MACE-MPA-0+D3(BJ) (machine-learned potential) run on Cd2SiGeO6 in R-3, R-3 order with 100% unlike pairs finished: VRH shear modulus G = 56.75 GPa, Young's modulus E in the Hill approximation = 152.6 GPa, highest Γ-point phonon frequency of the simulation cell = 754.2 1/cm, energy relative to the ordered R3 structure = 0.318 meV atom⁻¹, VRH Poisson's ratio = 0.344, aggregate compressional wave velocity VP = 6.135 km s⁻¹
PET-OMat-S (machine-learned potential) run on Ti2Mo2C3 in R-3m finished: c44 = 37.42 GPa, VRH Poisson's ratio = 0.347, aggregate compressional wave velocity VP = 6.482 km s⁻¹, transverse elastic wave velocity in the polycrystal = 3.139 km s⁻¹, elastic-constant Debye temperature TD = 465.3 K
vdW-DF2 run on CaW2O6 in P-31m (remark: doubtful: it relaxed to a cell whose proportions differ from the given one's by over 8%) finished: heat of formation = -2.62 eV/atom
GGA-PBEsol run on AlGeTaO6 in P42nm finished: volume = 10.0 Å^3/atom
LDA run on SnCdTeSe in P4/mmm finished: electronic density of states near the Fermi level (within about 0.2 eV) = 0.184 states/eV per atom, Fermi velocity averaged over the Fermi surface = 7.460 10⁵ m/s
r2SCAN+D3(BJ) run on GeBr4 in C2/c, at 8 GPa finished: effective mass of electrons = 0.98 m₀
PET-OMAD-S (machine-learned potential) run on Ru3Ni2Cu in P4mm, -2.25% biaxial strain in the (001) plane finished: total energy per atom referenced to zero strain = 12.23 meV atom⁻¹, average in-plane normal stress (+ tensile, − compressive) = -7.563 GPa
MACE-MPA-0 (machine-learned potential) run on Ta8Ru3Zn in P4/mmm finished: bulk modulus B0 = 229 GPa
r²SCAN run on BaCuSO in Pmmm, [001] axis strained by +1.5%, remaining dimensions unchanged finished: electronic density of states near the Fermi level (within about 0.2 eV) = 0.385 states/eV per atom, Fermi velocity averaged over the Fermi surface = 4.511 10⁵ m/s
r²SCAN run on Na2AlH5 in P4/mmm, ε_biax = +3.6% in the (110) plane finished: volume = 12.4 Å^3/atom
MACE-MPA-0 (machine-learned potential) run on Ni2CoSi in F-43m finished: heat of formation = -0.33 eV/atom
rVV10 run on Ti2SiSbTe2 in P-4m2 finished: heat of formation = -0.36 eV/atom